## TaMoSe₂S₂ in P-6m2, no. 187, substitutional antimony impurity at the tantalum site (SbTa), 25% Sb
rev-vdW-DF2 results
remark: doubtful: the average over energy may be far from the value at the Fermi level itself, and can even change the other way
near-Fermi-level density of states (DOS, window half-width ≈ 0.4 eV): 0.310 states/eV per atom

## Zr₃HfN₄ in Cmmm, no. 65, substitutional bismuth impurity at the hafnium site (BiHf), 1 in 4
GGA-PBEsol results
near-Fermi-level density of states (DOS, window half-width ≈ 0.4 eV): 0.317 states/eV per atom

## HfTiMoN3 in Pm
GGA-PBE results
near-Fermi-level density of states (DOS, window half-width ≈ 0.4 eV): 0.352 states/eV per atom

## PbLi₃ in Fm-3m, no. 225, substitutional indium impurity at the lead site (InPb), 1 in 8
GGA-PBEsol results
near-Fermi-level density of states (DOS, window half-width ≈ 0.4 eV): 0.321 states/eV per atom

## TaAgS₃ in Cmcm, no. 63, substitutional phosphorus impurity at the sulfur site (PS) (4-fold site), 16.7% P
GGA-PBE results
remark: doubtful
near-Fermi-level density of states (DOS, window half-width ≈ 0.4 eV): 0.250 states/eV per atom

## NbTaC₂ in P-6m2, no. 187, substitutional tungsten impurity at the niobium site (WNb), 1 in 9
optB88-vdW results
near-Fermi-level density of states (DOS, window half-width ≈ 0.4 eV): 0.702 states/eV per atom

## BaPd2SbBi in Pmm2, Au substituting for Pd (site 1 of 4), 25% Au
r2SCAN meta-GGA results
near-Fermi-level density of states (DOS, window half-width ≈ 0.4 eV): 0.438 states/eV per atom

## Ta2V3Mn in R-3m, neutral Ta vacancy, 24-atom cell
GGA-PBEsol results
near-Fermi-level density of states (DOS, window half-width ≈ 0.4 eV): 0.908 states/eV per atom